{"compound": "amorphous InGaZnO4 with a low mass density of 5.24 g cm⁻³", "system": "H atom (neighbours Ga at 1.71 Å (which has 2 O), Ga at 1.77 Å (3 O); nearest O at 2.70 and 2.72 Å) at an O vacancy holding one H (charge 0; as H on metal; the missing O was bonded to 2 Ga and 1 Zn; nearest metals Ga at 1.7 Å, Ga at 1.8 Å, Zn at 3.1 Å, Zn at 3.4 Å and In at 3.8 Å)", "method": "HSE06 on r2SCAN geometries", "remark": "not checked against measurements; a learned potential made the glass; this form is never the stable one in HSE06", "A_iso(¹H) [MHz]": 92, "weakest principal hyperfine coupling to the hydrogen-1 nucleus [MHz]": 88.0, "¹H hyperfine coupling tensor principal component (intermediate in magnitude) [MHz]": 91.0, "¹H A-tensor principal value (largest by absolute value) [MHz]": 98.0}